Calculated properties

| crystal | system | method | CQ(⁶⁷Zn) [MHz] | η_EFG | ∫(ρ↑ − ρ↓) dV over the atom's Voronoi cell [electrons] | l = 0 projected spin population in the atom's PAW sphere [electrons] | p-orbital spin population in the atom's PAW sphere [electrons] | atomic d spin population ρd (PAW sphere) [electrons] |
|---|---|---|---|---|---|---|---|---|
| rutile tin dioxide | complex of a substitutional Zn impurity at the Sn site and a substitutional Zn impurity at the Sn site, charge -3, spin 1/2, about Cs symmetry, nucleus: Zn with 6 O at 2.05 to 2.21 Å, part of the defect, 2.21 Å from the atom with the most spin | HSE | 8.66 | 0.40 | -0.003 | -0.002 | -0.003 | 0.002 |